Relaxed structures from a DFT study of Zn on Al's site next to a vacancy of Al in AlN (P63mc)

They can include metastable forms and reference structures, such as a clean host or a free molecule. Learned potentials proposed many of the starting structures, and made any amorphous part.

A periodic cell (Al148N150Zn, net moment 2 μB), relaxed in DD-r2SCAN (23.6% exact exchange):
299
Lattice="15.468 0 0 -7.734 13.3956 0 0 0 14.8518" pbc="T T T"
Al 0.011 1.793 0.004
Al 3.091 1.788 0.002
Al 6.171 1.795 0.004
Al 9.222 1.818 0.034
Al 12.435 1.811 0.032
Al -1.54 4.473 0.001
Al 1.547 4.464 0.002
Al 4.637 4.466 0.002
Al 7.726 4.475 0.002
Al 10.827 4.467 0.002
Al -3.096 7.145 0
Al -0.004 7.134 0.001
Al 3.092 7.13 0.004
Al 6.193 7.137 0.004
Al 9.281 7.145 0
Al 4.642 9.748 0.036
Al -4.642 9.822 0
Al -1.549 9.822 0.002
Al 1.555 9.758 0.032
Al -6.179 12.501 0.004
Al -3.106 12.503 0.002
Al -0.057 12.537 0.034
Al 6.252 12.538 0.036
N 0.009 1.806 1.892
N 3.094 1.788 1.892
N 6.184 1.787 1.894
N 9.261 1.81 1.901
N 12.384 1.799 1.901
N -1.546 4.47 1.892
N 1.546 4.465 1.891
N 4.639 4.463 1.892
N 7.731 4.467 1.891
N 10.827 4.467 1.893
N -3.094 7.144 1.891
N -0.005 7.14 1.892
N 3.08 7.125 1.893
N 6.198 7.125 1.892
N 9.282 7.143 1.891
N 4.637 9.693 1.864
N -4.639 9.822 1.891
N -1.549 9.822 1.893
N 1.54 9.807 1.901
N 7.734 9.823 1.889
N -6.166 12.502 1.892
N -3.097 12.503 1.891
N -0.031 12.507 1.901
N 6.298 12.57 1.864
N 2.998 12.557 2.048
Al 1.546 0.892 2.474
Al 4.636 0.893 2.478
Al 7.727 0.896 2.495
Al 13.938 0.894 2.492
Al 10.821 0.953 2.487
Al 0.003 3.578 2.48
Al 3.092 3.573 2.477
Al 6.184 3.575 2.478
Al 9.274 3.591 2.486
Al 12.379 3.585 2.485
Al 1.542 6.245 2.48
Al -1.55 6.252 2.479
Al 4.64 6.252 2.474
Al 7.736 6.25 2.48
Al 10.827 6.255 2.477
Al -3.098 8.928 2.477
Al -0.009 8.92 2.484
Al 3.1 8.914 2.492
Al 6.186 8.92 2.479
Al 9.277 8.932 2.474
Al -4.639 11.607 2.48
Al -1.567 11.605 2.486
Al 1.491 11.584 2.487
Zn 4.67 11.592 2.464
Al 7.742 11.615 2.479
N 1.547 0.894 4.367
N 4.639 0.893 4.368
N 7.73 0.895 4.379
N 10.823 0.905 4.376
N 13.923 0.9 4.38
N -0.001 3.576 4.37
N 3.092 3.572 4.368
N 6.186 3.573 4.368
N 9.278 3.577 4.373
N 12.373 3.576 4.372
N 1.543 6.249 4.37
N 4.639 6.25 4.367
N 7.735 6.25 4.37
N -1.549 6.252 4.369
N 10.827 6.252 4.367
N -3.095 8.93 4.367
N -0.004 8.928 4.372
N 3.088 8.924 4.38
N 6.188 8.926 4.373
N 9.28 8.93 4.366
N -4.639 11.608 4.37
N -1.552 11.608 4.373
N 1.534 11.607 4.376
N 7.738 11.61 4.373
N 4.634 11.613 4.496
Al 7.73 9.825 4.949
Al 0.002 1.788 4.953
Al 3.091 1.786 4.951
Al 6.181 1.789 4.955
Al 9.277 1.791 4.961
Al 12.378 1.786 4.958
Al -1.546 4.467 4.955
Al 1.546 4.465 4.954
Al 4.638 4.466 4.951
Al 7.73 4.468 4.956
Al 10.827 4.469 4.955
Al -3.096 7.145 4.953
Al -0.002 7.142 4.955
Al 3.092 7.141 4.953
Al 6.186 7.145 4.951
Al 9.279 7.146 4.951
Al -4.643 9.823 4.951
Al -1.551 9.822 4.955
Al 1.548 9.819 4.958
Al 4.64 9.828 4.958
Al -6.189 12.502 4.951
Al -3.098 12.503 4.956
Al -0.007 12.503 4.961
Al 3.094 12.502 4.961
Al 6.183 12.5 4.958
N 0.004 1.791 6.844
N 3.094 1.787 6.842
N 6.183 1.788 6.844
N 9.277 1.791 6.85
N 12.372 1.789 6.849
N -1.547 4.467 6.844
N 1.547 4.465 6.844
N 4.639 4.464 6.842
N 7.731 4.465 6.845
N 10.826 4.468 6.844
N -3.095 7.144 6.844
N -0.002 7.143 6.844
N 3.091 7.138 6.843
N 6.187 7.139 6.842
N 9.281 7.144 6.842
N -4.641 9.823 6.842
N -1.55 9.823 6.844
N 1.543 9.823 6.849
N 7.735 9.822 6.842
N -6.183 12.504 6.842
N -3.095 12.504 6.845
N -0.007 12.503 6.85
N 4.639 9.808 6.859
N 3.076 12.512 6.862
N 6.199 12.51 6.859
Al 1.547 0.893 7.425
Al 4.637 0.894 7.427
Al 7.729 0.895 7.425
Al 10.824 0.897 7.43
Al 13.926 0.896 7.423
Al 0 3.574 7.427
Al 3.093 3.572 7.426
Al 6.184 3.573 7.427
Al 9.279 3.577 7.427
Al 12.373 3.576 7.425
Al 1.545 6.249 7.427
Al 4.64 6.25 7.425
Al -1.549 6.252 7.428
Al 7.733 6.252 7.425
Al 10.826 6.253 7.428
Al -3.096 8.93 7.428
Al -0.004 8.928 7.425
Al 3.092 8.924 7.423
Al 6.189 8.926 7.423
Al 9.28 8.93 7.424
Al -4.642 11.609 7.425
Al -1.553 11.608 7.427
Al 1.541 11.61 7.43
Al 4.64 11.609 7.398
Al 7.738 11.609 7.423
N 1.548 0.894 9.315
N 4.639 0.893 9.318
N 7.729 0.895 9.314
N 10.826 0.897 9.326
N 13.924 0.9 9.312
N 0 3.574 9.317
N 3.093 3.572 9.317
N 6.186 3.572 9.318
N 9.28 3.576 9.317
N 12.373 3.578 9.315
N 1.544 6.25 9.317
N 4.64 6.249 9.315
N -1.549 6.252 9.318
N 7.735 6.25 9.316
N 10.827 6.252 9.318
N -3.095 8.93 9.318
N -0.006 8.927 9.315
N 3.089 8.923 9.312
N 6.193 8.925 9.313
N 9.283 8.928 9.315
N -4.64 11.608 9.316
N -1.552 11.608 9.317
N 1.542 11.608 9.326
N 4.639 11.609 9.309
N 7.741 11.606 9.313
Al 0.003 1.788 9.898
Al 3.092 1.787 9.901
Al 6.183 1.788 9.901
Al 9.273 1.792 9.89
Al 12.381 1.792 9.887
Al -1.546 4.467 9.9
Al 1.546 4.465 9.901
Al 4.639 4.465 9.901
Al 7.732 4.467 9.9
Al 10.827 4.467 9.901
Al -3.095 7.144 9.902
Al -0.002 7.142 9.9
Al 3.093 7.14 9.898
Al 6.187 7.142 9.897
Al 9.28 7.145 9.9
Al -4.642 9.823 9.9
Al -1.549 9.822 9.901
Al 1.544 9.814 9.887
Al 4.641 9.816 9.876
Al 7.736 9.822 9.895
Al -6.185 12.503 9.897
Al -3.097 12.503 9.9
Al -0.009 12.506 9.89
Al 3.096 12.501 9.88
Al 6.194 12.504 9.876
N 0.004 1.788 11.788
N 3.093 1.787 11.792
N 6.185 1.787 11.794
N 9.272 1.788 11.779
N 12.38 1.789 11.775
N -1.547 4.466 11.791
N 1.547 4.465 11.791
N 4.639 4.464 11.792
N 7.732 4.465 11.791
N 10.827 4.463 11.794
N -3.094 7.144 11.793
N -0.001 7.143 11.791
N 3.093 7.139 11.788
N 6.187 7.139 11.786
N 9.281 7.144 11.791
N -4.64 9.823 11.791
N -1.546 9.824 11.794
N 1.546 9.816 11.775
N 4.639 9.813 11.765
N 7.735 9.822 11.784
N -6.183 12.505 11.786
N -3.095 12.504 11.791
N -0.006 12.508 11.779
N 3.096 12.501 11.802
N 6.195 12.508 11.765
Al 10.829 0.897 12.316
Al 1.544 11.606 12.316
Al 4.651 11.603 12.314
Al 1.547 0.892 12.375
Al 4.637 0.893 12.375
Al 7.73 0.895 12.37
Al 13.925 0.893 12.362
Al 0.001 3.572 12.374
Al 3.092 3.572 12.376
Al 6.185 3.574 12.375
Al 9.278 3.574 12.372
Al 12.376 3.572 12.372
Al 1.546 6.249 12.374
Al -1.548 6.251 12.374
Al 4.641 6.25 12.375
Al 7.733 6.252 12.373
Al 10.826 6.251 12.377
Al -3.095 8.93 12.377
Al 0 8.928 12.372
Al 3.095 8.926 12.362
Al 6.188 8.927 12.364
Al 9.279 8.931 12.376
Al -4.642 11.609 12.373
Al -1.55 11.61 12.372
Al 7.737 11.609 12.364
N 10.825 1.133 14.196
N 6.2 8.914 14.248
N 1.337 11.491 14.196
N 4.866 11.479 14.184
N 7.754 11.606 14.248
N 1.549 0.892 14.267
N 4.637 0.893 14.268
N 7.723 0.899 14.269
N 13.93 0.904 14.251
N 0.001 3.576 14.265
N 3.093 3.572 14.267
N 6.185 3.574 14.268
N 9.274 3.582 14.265
N 12.379 3.58 14.266
N 1.544 6.248 14.265
N 4.641 6.249 14.267
N -1.55 6.252 14.265
N 7.737 6.25 14.263
N 10.827 6.25 14.268
N -3.093 8.93 14.268
N -0.005 8.921 14.266
N 3.088 8.916 14.251
N 9.283 8.929 14.266
N -4.638 11.606 14.263
N -1.559 11.61 14.265
Al 7.732 9.824 14.85

A periodic cell (Al148N150Zn, charge -1, net moment 3 μB), relaxed in DD-r2SCAN (23.6% exact exchange):
299
Lattice="15.468 0 0 -7.734 13.3956 0 0 0 14.8518" pbc="T T T"
Al -0.001 1.786 0.001
Al 3.092 1.787 0.001
Al 6.185 1.784 0.002
Al 9.279 1.783 0.002
Al 12.373 1.785 0.002
Al -1.547 4.464 0
Al 1.546 4.465 0.001
Al 4.636 4.464 0
Al -0.001 7.144 0.002
Al 3.09 7.145 0.002
Al -1.548 9.824 0.002
Al 1.545 9.823 0.002
Al 4.636 9.825 0.002
Al -6.189 12.504 0
Al -3.095 12.504 0.002
Al -0.002 12.503 0.002
Al 3.092 12.502 0.002
Al 6.185 12.504 0.002
N -0.001 1.786 1.892
N 3.092 1.787 1.891
N 6.186 1.783 1.89
N 9.279 1.78 1.889
N 12.374 1.784 1.891
N -1.546 4.464 1.889
N 1.546 4.465 1.891
N 4.636 4.463 1.886
N 7.731 4.462 1.881
N 10.83 4.46 1.884
N -3.089 7.146 1.886
N 0.001 7.145 1.891
N 3.089 7.146 1.89
N 6.182 7.145 1.881
N 9.279 7.144 1.861
N -4.637 9.828 1.886
N -1.544 9.826 1.891
N 1.545 9.824 1.892
N 4.633 9.827 1.889
N 7.73 9.83 1.884
N -6.189 12.506 1.889
N -3.093 12.504 1.891
N -0.001 12.502 1.892
N 3.091 12.502 1.892
N 6.184 12.504 1.891
Al 1.546 0.894 2.477
Al 4.64 0.895 2.477
Al 7.732 0.894 2.479
Al 10.825 0.893 2.477
Al 13.92 0.893 2.477
Al 0 3.573 2.477
Al 3.094 3.574 2.478
Al 6.186 3.574 2.471
Al 9.278 3.572 2.465
Al 12.373 3.572 2.473
Al -1.547 6.251 2.472
Al 1.547 6.252 2.477
Al 4.64 6.251 2.471
Al 7.735 6.253 2.463
Al 10.822 6.252 2.453
Al -3.094 8.931 2.468
Al 0 8.93 2.477
Al 3.093 8.93 2.479
Al 6.185 8.93 2.465
Al 9.278 8.927 2.453
Al -4.642 11.611 2.472
Al -1.548 11.611 2.477
Al 1.546 11.61 2.478
Al 4.639 11.609 2.477
Al 7.732 11.61 2.473
N 9.285 3.566 4.345
N 10.835 6.247 4.34
N 7.734 6.252 4.35
N 6.183 8.938 4.345
N 9.28 8.94 4.34
N 1.546 0.895 4.367
N 4.638 0.894 4.366
N 7.733 0.893 4.368
N 10.828 0.892 4.365
N 13.921 0.894 4.367
N 0 3.572 4.367
N 3.092 3.572 4.368
N 6.179 3.57 4.352
N 12.379 3.569 4.361
N -1.542 6.249 4.36
N 4.633 6.247 4.352
N 1.546 6.251 4.366
N -3.091 8.933 4.356
N 0 8.931 4.367
N 3.092 8.93 4.368
N -4.641 11.616 4.36
N -1.547 11.611 4.367
N 1.546 11.61 4.368
N 4.639 11.612 4.365
N 7.733 11.616 4.361
Al -1.548 4.466 4.95
Al 10.823 4.463 4.932
Al -3.093 7.144 4.935
Al 9.284 7.147 4.936
Al -4.641 9.826 4.935
Al -1.548 9.824 4.95
Al 7.729 9.822 4.932
Al -6.188 12.502 4.95
Al -0.001 1.787 4.952
Al 3.094 1.788 4.953
Al 6.186 1.793 4.954
Al 9.28 1.791 4.953
Al 12.373 1.787 4.95
Al 1.548 4.466 4.953
Al 4.645 4.469 4.952
Al 7.734 4.463 4.956
Al 0.001 7.143 4.951
Al 3.098 7.141 4.954
Al 6.185 7.147 4.956
Al 1.548 9.823 4.953
Al 4.644 9.822 4.953
Al -3.095 12.505 4.95
Al -0.001 12.505 4.953
Al 3.093 12.503 4.952
Al 6.186 12.502 4.95
N -0.001 1.787 6.843
N 3.09 1.786 6.844
N 6.176 1.771 6.843
N 9.291 1.769 6.842
N 12.376 1.785 6.841
N 7.737 4.354 6.8
N -1.547 4.464 6.843
N 1.544 4.463 6.844
N 4.639 4.465 6.844
N 10.829 4.457 6.821
N -3.068 7.148 6.821
N 0 7.144 6.841
N 3.075 7.143 6.843
N 6.092 7.204 6.8
N 9.387 7.206 6.787
N -4.625 9.845 6.821
N -1.545 9.826 6.841
N 1.544 9.825 6.843
N 4.63 9.843 6.842
N 7.727 9.83 6.821
N -6.189 12.504 6.843
N -3.094 12.504 6.841
N -0.001 12.501 6.843
N 3.093 12.503 6.842
N 6.186 12.506 6.841
Al 1.545 0.893 7.427
Al 4.638 0.892 7.426
Al 7.733 0.897 7.421
Al 10.829 0.89 7.425
Al 13.921 0.894 7.425
Al -0.001 3.572 7.427
Al 3.098 3.576 7.427
Al 6.2 3.573 7.422
Al 9.272 3.569 7.415
Al 12.367 3.574 7.421
Al -1.545 6.253 7.423
Al 1.544 6.251 7.426
Al 4.646 6.263 7.422
Zn 7.768 6.272 7.435
Al 10.828 6.26 7.366
Al -3.097 8.929 7.411
Al 0 8.93 7.423
Al 3.096 8.929 7.421
Al 6.18 8.926 7.415
Al 9.287 8.928 7.366
Al -4.639 11.612 7.423
Al -1.548 11.611 7.423
Al 1.546 11.61 7.425
Al 4.638 11.614 7.425
Al 7.731 11.604 7.421
N 11.034 6.132 9.239
N 9.28 9.17 9.239
N 1.545 0.893 9.319
N 4.635 0.891 9.318
N 7.731 0.888 9.318
N 10.83 0.888 9.319
N 13.922 0.894 9.317
N -0.002 3.572 9.319
N 3.093 3.573 9.32
N 6.181 3.555 9.322
N 9.283 3.552 9.32
N 12.376 3.561 9.317
N 1.541 6.249 9.318
N -1.537 6.254 9.318
N 4.622 6.256 9.322
N -3.086 8.936 9.312
N 0 8.931 9.317
N 3.087 8.932 9.318
N 6.17 8.944 9.32
N -4.634 11.619 9.318
N -1.547 11.611 9.317
N 1.545 11.609 9.318
N 4.636 11.616 9.319
N 7.725 11.618 9.317
N 7.548 6.145 9.382
Al -0.001 1.787 9.901
Al 3.092 1.788 9.901
Al 6.182 1.78 9.901
Al 9.28 1.773 9.902
Al 12.375 1.78 9.902
Al 7.741 4.413 9.941
Al 10.813 4.417 9.93
Al -1.551 4.466 9.9
Al 1.547 4.465 9.901
Al 4.648 4.47 9.899
Al 0.005 7.145 9.903
Al 3.085 7.144 9.901
Al -3.058 7.175 9.93
Al 6.145 7.178 9.941
Al -4.597 9.84 9.93
Al -1.54 9.829 9.9
Al 1.545 9.824 9.9
Al 4.628 9.831 9.902
Al 7.684 9.836 9.93
Al -6.19 12.5 9.9
Al -3.091 12.508 9.903
Al -0.001 12.502 9.9
Al 3.091 12.502 9.903
Al 6.181 12.508 9.902
N -0.002 1.786 11.793
N 3.091 1.785 11.793
N 6.183 1.778 11.794
N 9.281 1.778 11.795
N 12.374 1.783 11.794
N 7.733 4.436 11.82
N -1.548 4.465 11.792
N 1.544 4.465 11.793
N 4.638 4.465 11.795
N 10.827 4.452 11.802
N -3.086 7.149 11.801
N -0.002 7.145 11.794
N 3.084 7.146 11.794
N 6.16 7.16 11.82
N -4.633 9.83 11.801
N -1.548 9.824 11.792
N 1.543 9.824 11.792
N 4.633 9.829 11.795
N 7.722 9.831 11.802
N -6.189 12.503 11.793
N -3.095 12.502 11.794
N -0.002 12.5 11.792
N 3.09 12.502 11.794
N 6.184 12.505 11.794
N 9.279 7.144 11.903
Al 7.745 6.259 12.334
Al 1.545 0.893 12.376
Al 4.638 0.892 12.378
Al 7.731 0.891 12.377
Al 10.827 0.891 12.378
Al 13.92 0.893 12.379
Al -0.001 3.572 12.376
Al 3.093 3.573 12.375
Al 6.182 3.567 12.384
Al 9.28 3.566 12.393
Al 12.375 3.571 12.381
Al -1.548 6.25 12.381
Al 1.544 6.251 12.378
Al 4.632 6.251 12.384
Al 10.803 6.262 12.354
Al -3.096 8.93 12.389
Al -0.002 8.93 12.378
Al 3.09 8.93 12.377
Al 6.181 8.934 12.393
Al 9.276 8.905 12.354
Al -4.643 11.611 12.381
Al -1.549 11.609 12.378
Al 1.544 11.609 12.378
Al 4.637 11.611 12.378
Al 7.732 11.612 12.381
N 1.545 0.894 14.267
N 4.637 0.892 14.268
N 7.732 0.89 14.268
N 10.827 0.891 14.268
N 13.92 0.894 14.269
N -0.001 3.571 14.267
N 3.089 3.57 14.266
N 6.178 3.564 14.271
N 9.282 3.565 14.277
N 12.379 3.567 14.269
N -1.543 6.25 14.269
N 4.628 6.249 14.271
N 7.715 6.241 14.26
N 10.843 6.241 14.269
N 1.543 6.25 14.268
N -3.092 8.932 14.273
N -0.001 8.931 14.268
N 3.089 8.931 14.268
N 6.181 8.937 14.277
N 9.279 8.95 14.269
N -4.641 11.615 14.269
N -1.548 11.61 14.268
N 1.545 11.609 14.269
N 4.638 11.612 14.268
N 7.731 11.617 14.269
Al 7.728 4.468 14.843
Al 10.83 4.466 14.848
Al -3.096 7.14 14.848
Al 6.186 7.14 14.843
Al 9.275 7.142 14.798
Al -4.646 9.825 14.848
Al 7.735 9.826 14.848

A periodic cell (Al148N150Zn, charge -2, net moment 2 μB), relaxed in DD-r2SCAN (23.6% exact exchange):
299
Lattice="15.468 0 0 -7.734 13.3956 0 0 0 14.8518" pbc="T T T"
Al 9.276 1.798 0.001
Al 12.366 1.795 -0.001
Al -1.547 4.467 0.002
Al 4.637 4.464 0.004
Al 7.728 4.471 0.004
Al -3.095 7.145 -0.001
Al 6.189 7.138 0.004
Al 9.28 7.144 0.001
Al -4.641 9.823 -0.001
Al 4.648 9.815 0.001
Al -6.186 12.503 0.002
Al 6.19 12.493 -0.001
N -0.002 1.786 1.892
N 3.089 1.787 1.891
N 6.179 1.792 1.892
N 9.276 1.795 1.899
N 12.376 1.792 1.896
N -1.547 4.465 1.895
N 1.544 4.462 1.891
N 4.636 4.464 1.897
N 7.729 4.469 1.897
N 10.826 4.468 1.893
N -3.096 7.143 1.893
N -0.004 7.135 1.89
N 3.093 7.136 1.892
N 6.187 7.14 1.897
N 9.279 7.144 1.894
N -4.643 9.823 1.893
N -1.552 9.821 1.888
N 1.544 9.807 1.882
N 4.645 9.816 1.899
N 7.735 9.822 1.893
N -6.188 12.504 1.896
N -3.104 12.505 1.89
N -0.017 12.51 1.882
N 6.192 12.503 1.896
N 3.096 12.505 2.024
Al 1.544 0.893 2.474
Al 4.638 0.893 2.471
Al 7.733 0.892 2.464
Al 10.824 0.888 2.477
Al 13.915 0.89 2.472
Al -0.002 3.571 2.474
Al 3.09 3.571 2.476
Al 6.184 3.572 2.476
Al 9.278 3.573 2.474
Al 12.372 3.571 2.474
Al -1.548 6.251 2.474
Al 1.545 6.25 2.471
Al 4.638 6.25 2.476
Al 7.733 6.251 2.478
Al 10.827 6.251 2.475
Al -3.093 8.932 2.471
Al -0.001 8.929 2.461
Al 3.091 8.932 2.464
Al 6.186 8.929 2.474
Al 9.28 8.931 2.475
Al -4.642 11.61 2.474
Al -1.549 11.611 2.461
Al 1.544 11.609 2.451
Al 4.634 11.61 2.478
Al 7.731 11.61 2.474
N 1.546 0.894 4.367
N 4.636 0.894 4.364
N 7.729 0.895 4.359
N 10.826 0.911 4.379
N 13.922 0.894 4.366
N -0.001 3.572 4.367
N 3.091 3.572 4.368
N 6.184 3.574 4.367
N 9.278 3.58 4.366
N 12.374 3.578 4.367
N 1.545 6.249 4.363
N 4.639 6.25 4.367
N -1.549 6.251 4.366
N 7.734 6.252 4.369
N 10.826 6.253 4.367
N -3.097 8.929 4.363
N -0.006 8.925 4.356
N 3.092 8.927 4.359
N 6.191 8.925 4.366
N 9.281 8.93 4.367
N -4.642 11.609 4.366
N -1.555 11.609 4.356
N 1.528 11.6 4.361
N 4.654 11.6 4.379
N 7.738 11.608 4.367
Al 6.186 1.784 4.948
Al 9.275 1.789 4.945
Al 12.373 1.789 4.948
Al 10.826 4.466 4.949
Al -0.001 7.147 4.948
Al 3.09 7.146 4.948
Al -1.546 9.825 4.943
Al 1.541 9.823 4.941
Al 4.639 9.819 4.945
Al 7.733 9.823 4.95
Al -3.093 12.502 4.948
Al -0.004 12.499 4.941
Al 3.086 12.499 4.913
Al 6.188 12.501 4.948
Al -0.002 1.786 4.951
Al 3.093 1.785 4.953
Al -1.548 4.467 4.951
Al 1.545 4.467 4.953
Al 4.638 4.465 4.952
Al 7.732 4.466 4.951
Al -3.094 7.146 4.95
Al 6.186 7.143 4.951
Al 9.28 7.145 4.952
Al -4.64 9.824 4.95
Al -6.187 12.502 4.951
N 0.001 1.788 6.841
N 3.093 1.786 6.843
N 6.183 1.787 6.835
N 9.274 1.792 6.831
N 12.378 1.791 6.837
N -1.546 4.467 6.841
N 1.546 4.466 6.843
N 4.638 4.465 6.842
N 7.731 4.467 6.84
N 10.826 4.468 6.839
N -3.094 7.145 6.84
N 0 7.144 6.836
N 3.091 7.142 6.835
N 6.186 7.142 6.84
N 9.28 7.145 6.842
N -4.641 9.824 6.84
N -1.548 9.824 6.83
N 1.544 9.82 6.826
N 4.641 9.816 6.831
N 7.735 9.822 6.839
N -6.186 12.503 6.841
N -3.095 12.504 6.837
N -0.005 12.503 6.826
N 3.089 12.501 6.82
N 6.193 12.505 6.837
Al 1.547 0.893 7.429
Al 4.644 0.891 7.432
Al 7.732 0.887 7.427
Al 10.822 0.892 7.403
Al 13.92 0.893 7.424
Al -0.001 3.574 7.429
Al 3.093 3.573 7.43
Al 6.186 3.569 7.428
Al 9.278 3.571 7.425
Al 12.373 3.574 7.425
Al -1.544 6.256 7.429
Al 1.545 6.257 7.432
Al 4.636 6.253 7.428
Al 7.732 6.251 7.427
Al 10.828 6.252 7.428
Al -3.089 8.934 7.428
Al 0.002 8.936 7.431
Al 3.087 8.934 7.427
Al 6.184 8.93 7.425
Al 9.281 8.932 7.428
Al -4.636 11.611 7.429
Al -1.542 11.61 7.432
Al 1.539 11.606 7.424
Al 4.636 11.607 7.403
Al 7.734 11.609 7.425
N 1.546 0.893 9.318
N 4.641 0.892 9.32
N 7.736 0.899 9.298
N 10.824 0.9 9.287
N 13.92 0.893 9.311
N -0.001 3.572 9.318
N 3.092 3.572 9.319
N 6.186 3.573 9.314
N 9.28 3.579 9.311
N 12.373 3.576 9.312
N -1.547 6.253 9.316
N 1.546 6.254 9.32
N 4.639 6.251 9.314
N 7.734 6.252 9.315
N 10.827 6.253 9.317
N -3.096 8.93 9.316
N -0.006 8.933 9.305
N 3.099 8.93 9.298
N 6.192 8.928 9.311
N 9.281 8.931 9.317
N -4.64 11.61 9.316
N -1.549 11.604 9.305
N 1.542 11.608 9.305
N 4.644 11.604 9.287
N 7.736 11.608 9.312
Al 3.078 12.494 9.85
Al -0.004 1.785 9.905
Al 3.097 1.784 9.907
Al 6.197 1.778 9.915
Al 9.273 1.782 9.893
Al 12.366 1.784 9.893
Al -1.549 4.469 9.903
Al 1.546 4.471 9.907
Al 4.641 4.466 9.905
Al 7.732 4.464 9.902
Al 10.825 4.465 9.903
Al -3.091 7.148 9.905
Al 6.184 7.144 9.902
Al 9.28 7.145 9.903
Al 0.001 7.161 9.916
Al 3.091 7.159 9.915
Al -4.637 9.825 9.905
Al -1.538 9.83 9.909
Al 4.632 9.82 9.893
Al 7.732 9.823 9.903
Al -6.186 12.501 9.903
Al -3.079 12.497 9.916
Al 6.18 12.498 9.893
Al 1.548 9.835 9.975
Al 0.009 12.499 9.975
N 3.324 12.636 11.705
N -0.004 1.785 11.794
N 3.089 1.786 11.795
N 6.17 1.824 11.798
N 9.267 1.811 11.775
N 12.38 1.801 11.776
N -1.551 4.462 11.791
N 1.544 4.462 11.795
N 4.639 4.465 11.793
N 7.73 4.475 11.791
N 10.824 4.469 11.794
N -3.101 7.142 11.795
N -0.022 7.119 11.798
N 3.117 7.112 11.798
N 6.193 7.137 11.791
N 9.28 7.145 11.793
N 1.561 9.66 11.77
N -4.646 9.819 11.795
N -1.557 9.819 11.794
N 4.654 9.801 11.775
N 7.735 9.82 11.794
N -6.193 12.502 11.791
N -3.127 12.498 11.798
N 6.202 12.501 11.776
N -0.135 12.599 11.77
Al 1.545 0.891 12.376
Al 4.65 0.887 12.37
Al 7.726 0.878 12.369
Al 13.909 0.887 12.374
Al 10.804 0.954 12.405
Al -0.004 3.572 12.376
Al 3.093 3.573 12.375
Al 6.183 3.581 12.38
Al 9.271 3.577 12.38
Al 12.373 3.575 12.38
Al -1.552 6.249 12.379
Al 4.645 6.245 12.38
Al 1.545 6.264 12.37
Al 7.735 6.253 12.379
Al 10.826 6.253 12.379
Al -3.087 8.935 12.377
Al 3.075 8.932 12.369
Al 6.185 8.921 12.38
Al 9.28 8.93 12.379
Al 0.028 8.951 12.366
Al -4.646 11.608 12.379
Al -1.516 11.625 12.366
Al 4.681 11.56 12.405
Al 7.735 11.608 12.38
N 10.822 1.028 14.238
N 4.754 11.538 14.238
N 1.544 0.894 14.269
N 4.634 0.897 14.269
N 7.721 0.925 14.275
N 13.919 0.893 14.267
N -0.001 3.571 14.269
N 3.091 3.572 14.27
N 6.181 3.584 14.275
N 9.267 3.597 14.271
N 12.383 3.591 14.27
N -1.556 6.244 14.272
N 1.546 6.245 14.269
N 4.647 6.241 14.275
N 7.735 6.253 14.271
N 10.825 6.254 14.271
N -3.101 8.927 14.271
N -0.023 8.9 14.271
N 3.114 8.905 14.275
N 6.201 8.907 14.271
N 9.281 8.928 14.271
N -4.652 11.607 14.272
N -1.585 11.607 14.271
N 7.754 11.609 14.27
N 1.464 11.563 14.47
Al -0.007 1.783 14.849
Al 3.091 1.786 14.848
Al 6.181 1.796 14.847
Al 1.545 4.464 14.848
Al 10.825 4.464 14.849
Al -0.007 7.135 14.844
Al 3.098 7.136 14.847
Al -1.544 9.826 14.84
Al 1.543 9.769 14.811
Al 7.731 9.823 14.849
Al -3.106 12.502 14.844
Al -0.05 12.528 14.811
Zn 3.123 12.52 14.833
